First-principles data

Task: estimate the r2SCAN+rVV10 result for Tl4BaV2O8 [I41/a].
Answer: density 7.18 g/cm³, energy above competing phases 40 meV/atom and cohesive energy 5.04 eV/atom

Task: estimate the r²SCAN result for Ce4N4Te3 [Amm2].
Answer: density 6.99 g/cm³, energy above competing phases 73 meV/atom and cohesive energy 5.37 eV/atom

Q: What does r2SCAN+D4 give for N2BrCl [Imma]?
A: The computed least direct gap is 2.38 eV.

Q: What does HSE06 give for NHF6 [I-42m]?
A: The computed least direct gap is 5.90 eV.

Task: estimate the r²SCAN result for Ca2ZrSi3O10 [P-1].
Answer: formation energy -3.27 eV per atom

Q: What does r2SCAN+rVV10 give for zinc tetracyanoplatinate [P42/mcm]?
A: The volume is 18.9 Å³ per atom.

Q: What does an independent-particle absorption spectrum (r2SCAN, shifted to HSE06's gap) give for CsLuCdSe3 [Cmcm]?
A: The birefringence at 589 nm is 0.180, the refractive index at 589 nm is 2.43 and the computed height of the onset of absorption above the band gap is 0.08 eV.

Q: What does optB86b-vdW give for PbIn3F5 [R32]?
A: The net magnetic moment is 0.00 μB per atom.

Task: estimate the r²SCAN result for SrZn2P2 [P-3m1].
Answer: density 4.55 g/cm³, energy above competing phases -98 meV/atom and cohesive energy 3.14 eV/atom

Task: estimate the a learned potential, quasi-harmonic to first order, on a structure that the potential relaxed and DFT didn't result for CaWO4 [P2/c].
Answer: mean linear thermal expansion at 300 K by a learned potential 13.9 10⁻⁶/K, mean linear thermal expansion from 300 to 1000 K by a learned potential 15.3 10⁻⁶/K, mean Grüneisen parameter at 300 K by a learned potential 1.21 and thermal pressure coefficient at 300 K by a learned potential 2.95 MPa/K
In experiments on CaWO4 (scheelite, I41/a), the linear thermal expansion coefficient is 14.1 10⁻⁶/K (polycrystal, 298 to 1123 K, dilatometry). In experiments on CaWO4 (tetragonal, I41/a), the Grüneisen parameter is 1.177 (293 K, Hill average of single-crystal elastic constants).

Task: estimate the r2SCAN+rVV10 result for PbZrCl2 [P-3m1].
Answer: width of the hyperbolic range of photon energy 0.68 eV, chroma C* 7, lightness L* 74, redness a* -4, yellowness b* -5 and least plasma energy over polarisations 0.01 eV

Task: estimate the r²SCAN result for ThPaPt2 [P21/c].
Answer: spin polarisation of the current, negative for the minority spin 0.0 %, lowest plasma frequency of any direction 1.99 eV, highest plasma frequency of any direction 2.87 eV, resistivity times mean free path 18.6 10⁻¹⁶ Ω m², resistivity times mean free path, along the best axis 15.6 10⁻¹⁶ Ω m² and resistivity times mean free path, along the worst axis 29.6 10⁻¹⁶ Ω m²

Task: estimate the r²SCAN result for Rb2Tl2I5Br3 [P4mm].
Answer: volume 44.0 Å³ per atom

Task: estimate the r2SCAN+rVV10 result for CaAu6P2 [I4/mmm].
Answer: volume 17.9 Å³ per atom

Task: estimate the r²SCAN result for TaPdAu [Pnma].
Answer: formation energy -0.32 eV per atom

Task: estimate the r2SCAN+rVV10 result for K6HgSe4 [P63mc].
Answer: volume 32.9 Å³ per atom

Task: estimate the r²SCAN result for KAl(SO4)2 [R-3].
Answer: electronic permittivity 2.38, lowest optical vibration 91 cm⁻¹, highest vibration at Γ, with the longitudinal shift 1301 cm⁻¹ and polar coupling factor 1/ε∞ − 1/ε0 0.259

Task: estimate the r2SCAN+rVV10 result for K2AgAuI4 [Fmm2].
Answer: formation energy -0.89 eV per atom

Task: estimate the r²SCAN result for Na3Dy2(BO3)3 [C2] (remark: 4f moments left out).
Answer: net magnetic moment 0.00 μB per atom

Q: What does r²SCAN give for YIr2Ge2 [I4/mmm]?
A: The volume is 17.5 Å³ per atom.

Q: What does HSE06, on the structure from r2SCAN give for KTa(BO3)2 [R-3]?
A: The electronic permittivity in HSE06 is 3.02.

Q: What does r²SCAN give for ScZr2Zn [P4/mmm]?
A: The density is 5.90 g/cm³, the cohesive energy is 4.31 eV/atom and the states at Fermi level is 0.935 per eV per atom.

Q: What does HSE06 give for BeB2C2 [Pmc21]?
A: The computed band gap is 0.96 eV.

Task: estimate the r2SCAN+rVV10 result for HgPt2Te2 [R-3m].
Answer: computed band gap 0.00 eV